Simulation summary

According to r2SCAN+rVV10, Br$_5$Ga$_2$La [C2/c, #15] has an electron density of states mass of 1.5 m_e, an effective density of conduction states at 300 K of 4.5e+19 per cm³, a distance to the next conduction band of 0.09 eV, a hole mass of 1.2 m_e, a hole density of states mass of 2.7 m_e and an effective density of valence states at 300 K of 1.1e+20 per cm³.

At the r2SCAN+rVV10 level, C$_{14}$H$_{12}$O$_4$ [P-1, #2] shows an electron density of states mass of 3.8 m_e, an effective density of conduction states at 300 K of 1.9e+20 per cm³, a distance to the next conduction band of 0.12 eV, a hole mass of 7.1 m_e, a hole density of states mass of 8.5 m_e and an effective density of valence states at 300 K of 6.2e+20 per cm³.

At the r2SCAN+rVV10 level, C$_8$H$_{18}$Cl$_4$N$_2$O$_4$Pt [P2$_1$/c, #14] shows an electron density of states mass of 2.6 m_e, an effective density of conduction states at 300 K of 1.1e+20 per cm³, a distance to the next conduction band of 0.27 eV, a hole mass of 11 m_e, a hole density of states mass of 14 m_e and an effective density of valence states at 300 K of 1.3e+21 per cm³.

At the r2SCAN+rVV10 level, H$_2$I$_3$K$_3$ [C2/m, #12] shows an electron density of states mass of 0.58 m_e, an effective density of conduction states at 300 K of 1.1e+19 per cm³, a distance to the next conduction band of 0.44 eV, a hole mass of 2.5 m_e, a hole density of states mass of 3.1 m_e and an effective density of valence states at 300 K of 1.4e+20 per cm³.

According to r2SCAN+rVV10, CrPu$_2$Rb$_3$Se$_6$ [C2/m, #12] has an electron density of states mass of 3.8 m_e, an effective density of conduction states at 300 K of 1.9e+20 per cm³, a distance to the next conduction band of its spin of 0.00 eV, a distance to the conduction bottom of the other spin of 1.04 eV, a hole mass of 0.76 m_e and a hole density of states mass of 0.74 m_e.

According to r2SCAN+rVV10, potassium hexachloroplatinate(IV) [I4/m, #87] has an electron density of states mass of 1.4 m_e, an effective density of conduction states at 300 K of 4e+19 per cm³, a distance to the next conduction band of 0.90 eV, a hole mass of 2.6 m_e, a hole density of states mass of 8.6 m_e and an effective density of valence states at 300 K of 6.3e+20 per cm³.

At the r²SCAN level, Ag$_2$BaGeS$_4$ [I222, #23] shows an electron density of states mass of 0.31 m_e, an effective density of conduction states at 300 K of 4.4e+18 per cm³, a distance to the next conduction band of 1.50 eV, a hole mass of 0.50 m_e, a hole density of states mass of 0.50 m_e and an effective density of valence states at 300 K of 8.8e+18 per cm³.

According to r2SCAN+rVV10, Cl$_6$LiNpSn [P-31c, #163] has an electron density of states mass of 13 m_e, an effective density of conduction states at 300 K of 1.2e+21 per cm³, a distance to the next conduction band of its spin of 0.00 eV, a distance to the conduction bottom of the other spin of 0.60 eV, a hole mass of 24 m_e and a hole density of states mass of 9.9 m_e.

According to r2SCAN+rVV10, C$_{18}$H$_{18}$N$_2$S$_2$ [Cc, #9] has an electron density of states mass of 3.0 m_e, an effective density of conduction states at 300 K of 1.3e+20 per cm³, a distance to the next conduction band of 0.09 eV, a hole mass of 13 m_e, a hole density of states mass of 8.7 m_e and an effective density of valence states at 300 K of 6.4e+20 per cm³.

According to r2SCAN+rVV10, FrLi$_2$P [Pmmn, #59] has an electron density of states mass of 0.23 m_e, an effective density of conduction states at 300 K of 2.8e+18 per cm³, a distance to the next conduction band of 0.66 eV, a hole mass of 0.72 m_e, a hole density of states mass of 1.9 m_e and an effective density of valence states at 300 K of 6.4e+19 per cm³.

According to r²SCAN, LaOSbZn [R-3m, #166] has an electron density of states mass of 0.93 m_e, an effective density of conduction states at 300 K of 2.2e+19 per cm³, a distance to the next conduction band of 0.48 eV, a hole mass of 0.41 m_e, a hole density of states mass of 1.0 m_e and an effective density of valence states at 300 K of 2.6e+19 per cm³.

According to r²SCAN, RbPuV2O8 [C2/m] has an electron density of states mass of 23 m_e, an effective density of conduction states at 300 K of 2.7e+21 per cm³, a distance to the next conduction band of its spin of 0.06 eV, a distance to the conduction bottom of the other spin of 0.40 eV, a hole mass of 3.1 m_e and a hole density of states mass of 3.5 m_e.

According to r²SCAN, H$_8$HfK$_2$Sr [I-4, #82] has an electron density of states mass of 0.91 m_e, an effective density of conduction states at 300 K of 2.2e+19 per cm³, a distance to the next conduction band of 1.67 eV, a hole mass of 4.0 m_e, a hole density of states mass of 11 m_e and an effective density of valence states at 300 K of 8.9e+20 per cm³.

At the r2SCAN+rVV10 level, KUBr6 [Cc] shows an electron density of states mass of 7.9 m_e, an effective density of conduction states at 300 K of 5.6e+20 per cm³, a distance to the next conduction band of its spin of 0.00 eV, a hole density of states mass of 24 m_e, an effective density of valence states at 300 K of 2.9e+21 per cm³ and a distance to the next valence band of its spin of 0.00 eV.

At the r2SCAN+U level, Co$_2$O$_6$Pa [P-31m, #162] shows an electron density of states mass of 13 m_e, an effective density of conduction states at 300 K of 1.2e+21 per cm³, a distance to the next conduction band of its spin of 0.00 eV, a hole mass of 2.7 m_e, a hole density of states mass of 3.4 m_e and an effective density of valence states at 300 K of 1.5e+20 per cm³.

According to r2SCAN+rVV10, NpRb$_3$Sb$_2$Te$_6$ [C2/m, #12] has an electron density of states mass of 1.0 m_e, an effective density of conduction states at 300 K of 2.6e+19 per cm³, a distance to the next conduction band of its spin of 0.13 eV, a hole mass of 43 m_e, a hole density of states mass of 13 m_e and an effective density of valence states at 300 K of 1.1e+21 per cm³.

According to r2SCAN+rVV10, AsCd$_3$I$_3$ [Pm, #6] has an electron density of states mass of 0.17 m_e, an effective density of conduction states at 300 K of 1.7e+18 per cm³, a distance to the next conduction band of 0.89 eV, a hole mass of 0.44 m_e, a hole density of states mass of 0.93 m_e and an effective density of valence states at 300 K of 2.3e+19 per cm³.

At the r2SCAN+rVV10 level, C10H6O2S2 [P21/c] shows an electron density of states mass of 6.0 m_e, an effective density of conduction states at 300 K of 3.7e+20 per cm³, a distance to the next conduction band of 0.00 eV, a hole mass of 3.8 m_e, a hole density of states mass of 6.2 m_e and an effective density of valence states at 300 K of 3.9e+20 per cm³.

According to r²SCAN, NaLi2NpCl6 [R3] has an electron density of states mass of 26 m_e, an effective density of conduction states at 300 K of 3.4e+21 per cm³, a distance to the next conduction band of its spin of 0.07 eV, a distance to the conduction bottom of the other spin of 0.79 eV, a hole density of states mass of 25 m_e and an effective density of valence states at 300 K of 3.1e+21 per cm³.

According to r²SCAN, N$_5$Np$_2$Sr$_2$ [Ima2, #46] has an electron density of states mass of 8.2 m_e, an effective density of conduction states at 300 K of 5.9e+20 per cm³, a distance to the next conduction band of its spin of 0.00 eV, a hole mass of 7.4 m_e, a hole density of states mass of 6.8 m_e and an effective density of valence states at 300 K of 4.5e+20 per cm³.

At the r2SCAN+rVV10 level, AuLaTe$_2$ [Pbcm, #57] shows an electron density of states mass of 0.62 m_e, an effective density of conduction states at 300 K of 1.2e+19 per cm³, a distance to the next conduction band of 0.00 eV, a hole mass of 0.72 m_e, a hole density of states mass of 0.82 m_e and an effective density of valence states at 300 K of 1.9e+19 per cm³.

According to r²SCAN, bismuth dioxide [C2/c, #15] has an electron density of states mass of 1.3 m_e, an effective density of conduction states at 300 K of 3.9e+19 per cm³, a distance to the next conduction band of 1.26 eV, a hole mass of 3.1 m_e, a hole density of states mass of 8.2 m_e and an effective density of valence states at 300 K of 5.9e+20 per cm³.

According to r²SCAN, Rb3YNb2O8 [P-3m1] has an electron density of states mass of 1.8 m_e, an effective density of conduction states at 300 K of 6e+19 per cm³, a distance to the next conduction band of 0.00 eV, a hole mass of 4.1 m_e, a hole density of states mass of 9.0 m_e and an effective density of valence states at 300 K of 6.8e+20 per cm³.

At the r²SCAN level, AlFO$_3$Te [P2$_1$/c, #14] shows an electron density of states mass of 5.1 m_e, an effective density of conduction states at 300 K of 2.9e+20 per cm³, a distance to the next conduction band of 0.00 eV, a hole mass of 1.8 m_e, a hole density of states mass of 3.4 m_e and an effective density of valence states at 300 K of 1.5e+20 per cm³.

According to r2SCAN+rVV10, CsS$_5$SiTa [P-1, #2] has an electron density of states mass of 1.5 m_e, an effective density of conduction states at 300 K of 4.6e+19 per cm³, a distance to the next conduction band of 0.85 eV, a hole mass of 1.5 m_e, a hole density of states mass of 3.2 m_e and an effective density of valence states at 300 K of 1.5e+20 per cm³.

According to r2SCAN+rVV10, C10H8BrNO3 [P21] has an electron density of states mass of 5.8 m_e, an effective density of conduction states at 300 K of 3.5e+20 per cm³, a distance to the next conduction band of 0.17 eV, a hole mass of 3.6 m_e, a hole density of states mass of 3.3 m_e and an effective density of valence states at 300 K of 1.5e+20 per cm³.

At the r2SCAN+rVV10 level, Br$_6$CsIn$_2$Pu [P1, #1] shows an electron density of states mass of 19 m_e, an effective density of conduction states at 300 K of 2e+21 per cm³, a distance to the next conduction band of its spin of 0.03 eV, a distance to the conduction bottom of the other spin of 1.61 eV, a hole density of states mass of 18 m_e and an effective density of valence states at 300 K of 1.9e+21 per cm³.

At the r2SCAN+U level, BrCl$_4$NaU [C2/m, #12] shows an electron density of states mass of 12 m_e, an effective density of conduction states at 300 K of 1.1e+21 per cm³, a distance to the next conduction band of its spin of 0.01 eV, a distance to the conduction bottom of the other spin of 0.97 eV, a hole mass of 23 m_e and a hole density of states mass of 11 m_e.

According to r2SCAN+rVV10, AgBi2Se3Cl [P21/m] has an electron density of states mass of 0.32 m_e, an effective density of conduction states at 300 K of 4.5e+18 per cm³, a distance to the next conduction band of 0.44 eV, a hole mass of 0.55 m_e, a hole density of states mass of 2.4 m_e and an effective density of valence states at 300 K of 9.4e+19 per cm³.

At the r2SCAN+rVV10 level, LiAgYCl5 [C2/c] shows an electron density of states mass of 0.96 m_e, an effective density of conduction states at 300 K of 2.4e+19 per cm³, a distance to the next conduction band of 0.23 eV, a hole mass of 4.4 m_e, a hole density of states mass of 5.9 m_e and an effective density of valence states at 300 K of 3.6e+20 per cm³.

At the r2SCAN+rVV10 level, Cl$_6$InK$_2$Rb$_3$ [C2/m, #12] shows an electron density of states mass of 1.3 m_e, an effective density of conduction states at 300 K of 3.9e+19 per cm³, a distance to the next conduction band of 0.48 eV, a hole mass of 6.8 m_e, a hole density of states mass of 6.8 m_e and an effective density of valence states at 300 K of 4.4e+20 per cm³.

At the r²SCAN level, CsLi2Cd2F7 [Imm2] shows an electron density of states mass of 0.51 m_e, an effective density of conduction states at 300 K of 9e+18 per cm³, a distance to the next conduction band of 1.76 eV, a hole mass of 1.2 m_e, a hole density of states mass of 3.8 m_e and an effective density of valence states at 300 K of 1.8e+20 per cm³.